First-principles data

Compound & Space group & System & Method & Result \\
\hline
tetragonal MgZrBi & P4/nmm, #129 & - & r²SCAN & elastic constant C33 139.2 GPa; elastic constant C44 32.56 GPa; Poisson's ratio (Hill average) 0.264; longitudinal speed of sound in a polycrystal 3.989 km/s; transverse speed of sound in a polycrystal 2.259 km/s; elastic Debye temperature 258.0 K \\
tetragonal MnRh$_2$Cd$_4$ & P4/mmm, #123 & lattice fixed to that of MnRh$_2$Ga$_4$ & r²SCAN & elastic constant C33 319.5 GPa; elastic constant C44 81.77 GPa; largest spin moment on one atom 3.780 μB; Poisson's ratio (Hill average) 0.415; longitudinal speed of sound in a polycrystal 5.508 km/s; transverse speed of sound in a polycrystal 2.102 km/s \\